Computed values

La₄AgCu₆S₁₀ (space group P1̄)
functional: r2SCAN
B0: 75 GPa

Ca₂Pd₅In (space group I4/mmm)
functional: r2SCAN
B0: 104 GPa

MnS₂O₆F₂ (space group P3̄)
functional: r²SCAN+U+rVV10
B0: 20 GPa

Ca2CoIr2 (space group Immm)
functional: r2SCAN
B0: 104 GPa